Formula & Space group & Method & Lowest optical-branch frequency at the BZ center (negative for an imaginary mode) [cm-1] \\
\hline
CuAuGaBO₄ & I4̄ & DFT-r2SCAN & -85.19 \\